DFT results

According to vdW-DF-cx, ScSe4Tl2Y (P2/m) has a reciprocal of the direction-averaged inverse hole effective mass of 0.240 mₑ. As measured, Ga2S3 (Cc) has a band gap of 3.4 eV. At the GW (G0W0 from r2SCAN) level, hexagonal gallium(III) sulfide shows a theoretical E_gap of 3.38 eV.